alpha-AuO<sub>2</sub>F<sub>6</sub> (at 4 GPa) was studied in rev-vdW-DF2, where its DOS within ~0.2 eV of E<sub>F</sub> equals 0.876 states/eV per atom.
Within DFT-PBE, CuHg<sub>3</sub>S<sub>4</sub> (space group Pmm2, no. 25) (+1% biaxial strain in the (010) plane) is found to have a DOS within ~0.2 eV of E<sub>F</sub> of 0.410 states/eV per atom.
Within DFT-PBEsol, TaTi<sub>3</sub>Si<sub>3</sub>Ge (space group Pmm2, no. 25) (+2.4% biaxial strain in the (001) plane) is found to have a DOS within ~0.2 eV of E<sub>F</sub> of 0.615 states/eV per atom, a strain energy of 7.778 meV per atom and an average in-plane stress (tensile positive) of 3.505 GPa.
ordered Si<sub>0.5</sub>Ge<sub>0.5</sub> (space group P6<sub>3</sub>/mmc, no. 194) was studied in vdW-DF-C09, where its DOS within ~0.2 eV of E<sub>F</sub> equals 0.357 states/eV per atom and its ⟨v<sub>F</sub>⟩ equals 11.81 10⁵ m/s.
Within DFT (LDA), AlSb (space group I-4m2) is found to have a DOS within ~0.2 eV of E<sub>F</sub> of 0.395 states/eV per atom and a ⟨v<sub>F</sub>⟩ of 11.29 10⁵ m/s.
Within DFT-PBEsol, TaNbC (space group P3m1) (-1% uniaxial strain along [1-100]) is found to have a DOS within ~0.2 eV of E<sub>F</sub> of 0.302 states/eV per atom, a ⟨v<sub>F</sub>⟩ of 3.207 10⁵ m/s, a strain energy of 1.697 meV per atom and a uniaxial stress (tension positive) of -3.446 GPa.
Within DFT-r2SCAN, β-tin-type InSb (space group I-4m2, no. 119) (-1% biaxial strain in the (001) plane) is found to have a DOS within ~0.2 eV of E<sub>F</sub> of 0.378 states/eV per atom, a ⟨v<sub>F</sub>⟩ of 12.58 10⁵ m/s, a strain energy of 1.751 meV per atom and an average in-plane stress (tensile positive) of -1.129 GPa.
Within DFT-PBEsol, ordered Ge<sub>0.5</sub>Sn<sub>0.5</sub>PbC (space group P3m1, no. 156) is found to have a DOS within ~0.2 eV of E<sub>F</sub> of 0.397 states/eV per atom.
Within RPBE, NbCrSe2 (space group P-6m2) (remark: not the ground state) is found to have a DOS within ~0.2 eV of E<sub>F</sub> of 0.381 states/eV per atom, a ⟨v<sub>F</sub>⟩ of 3.535 10⁵ m/s, a spin polarisation of the electronic states near the Fermi level of 36.76 % and a maximum site-projected spin moment of 3.695 μB.
Within DFT (LDA), Ag (space group Im-3m) is found to have a DOS within ~0.2 eV of E<sub>F</sub> of 0.271 states/eV per atom and a ⟨v<sub>F</sub>⟩ of 13.96 10⁵ m/s.
Within vdW-DF-C09, In<sub>4</sub>C<sub>2</sub>Sn (space group R3m, no. 160) (+1.5% biaxial strain in the (0001) plane) is found to have a DOS within ~0.2 eV of E<sub>F</sub> of 0.325 states/eV per atom.
Within DFT-PBE, ordered Hf<sub>0.5</sub>Zr<sub>0.5</sub>C (space group R-3m, no. 166) (+1% biaxial strain in the (0001) plane) is found to have a DOS within ~0.2 eV of E<sub>F</sub> of 0.145 states/eV per atom, a strain energy of 3.959 meV per atom and an average in-plane stress (tensile positive) of 4.840 GPa.
RhCu<sub>2</sub> (space group P-3m1, no. 164) was studied in DFT-PBEsol, where its DOS within ~0.2 eV of E<sub>F</sub> equals 0.822 states/eV per atom.
Within DFT-PBE, Au<sub>2</sub>InSnSb<sub>2</sub> (space group R3m, no. 160) (-0.75% uniaxial strain along [0001]) is found to have a DOS within ~0.2 eV of E<sub>F</sub> of 0.427 states/eV per atom, a strain energy of -0.015 meV per atom and a uniaxial stress (tension positive) of -0.083 GPa.
Al<sub>2</sub>CuSn (space group C2/m, no. 12) (at 0.5 GPa) was studied in DFT-PBEsol, where its DOS within ~0.2 eV of E<sub>F</sub> equals 0.398 states/eV per atom and its ⟨v<sub>F</sub>⟩ equals 10.38 10⁵ m/s.
PbSiGe<sub>2</sub> (space group P3m1, no. 156) (on the lattice of SnSiGe2) was studied in DFT (LDA), where its DOS within ~0.2 eV of E<sub>F</sub> equals 0.149 states/eV per atom.
Within DFT-PBEsol, NiFe<sub>2</sub> (space group P-3m1, no. 164) (on the lattice of NiAl2) is found to have a DOS within ~0.2 eV of E<sub>F</sub> of 1.272 states/eV per atom, a ⟨v<sub>F</sub>⟩ of 2.293 10⁵ m/s, a spin polarisation of the electronic states near the Fermi level of -74.50 % and a maximum site-projected spin moment of 2.839 μB.
Within DFT-PBEsol, Fe<sub>6</sub>PtNi (space group P4/mmm, no. 123) (-1% biaxial strain in the (001) plane) is found to have a DOS within ~0.2 eV of E<sub>F</sub> of 1.001 states/eV per atom, a spin polarisation of the electronic states near the Fermi level of -56.01 % and a maximum site-projected spin moment of 2.659 μB.
ordered Hf<sub>0.5</sub>Ti<sub>0.5</sub>MoC<sub>2</sub> (space group C2/m, no. 12) (-1% uniaxial strain along [010]) was studied in vdW-DF2, where its DOS within ~0.2 eV of E<sub>F</sub> equals 0.320 states/eV per atom.
Within PBEsol+SOC, hcp La (space group P63/mmc) (-0.8% biaxial strain in the (0001) plane) is found to have a DOS within ~0.2 eV of E<sub>F</sub> of 1.946 states/eV per atom and a ⟨v<sub>F</sub>⟩ of 3.357 10⁵ m/s.
Nb<sub>2</sub>W<sub>2</sub>Mo (space group C2/m, no. 12) (-3% biaxial strain in the (001) plane) was studied in DFT-PBE, where its DOS within ~0.2 eV of E<sub>F</sub> equals 0.485 states/eV per atom.
W was studied in DFT (LDA), where its DOS within ~0.2 eV of E<sub>F</sub> equals 0.479 states/eV per atom and its ⟨v<sub>F</sub>⟩ equals 8.294 10⁵ m/s.
NbWSe<sub>3</sub>Te (space group P3m1, no. 156) (+3% biaxial strain in the (0001) plane) was studied in DFT (LDA), where its DOS within ~0.2 eV of E<sub>F</sub> equals 0.557 states/eV per atom.
C<sub>2</sub>Si<sub>3</sub> (space group C2/m, no. 12) was studied in DFT-PBE, where its DOS within ~0.2 eV of E<sub>F</sub> equals 0.141 states/eV per atom.